1. NbOClF (space group C2): r²SCAN+rVV10 formation energy from the elements -2.6 eV/atom
2. MoS6Ta2 (space group P-62m): DFT-r2SCAN formation energy from the elements -1.1 eV/atom
3. Si4CH3Br (space group P3): HSE06+D3 formation energy from the elements -0.2 eV/atom
4. ThTl2 (space group Imma): DFT-r2SCAN formation energy from the elements -0.1 eV/atom